Formula	Symmetry	Theory	Formation energy from the elements [eV atom⁻¹]	experiment
Cu₃Pt₄Mg₂	No. 12	r2SCAN meta-GGA	-0.46	-
Al₂Co₁₅Pr₂	No. 166	r2SCAN meta-GGA	-0.07	-
hexagonal BiK₃	No. 185	r2SCAN+rVV10	-0.51	BiK3 (P63/mmc): formation enthalpy = -226.4 kJ/mol, or -0.5866 eV/atom
Zn₂Rh₂La	No. 139	r2SCAN meta-GGA	-0.59	-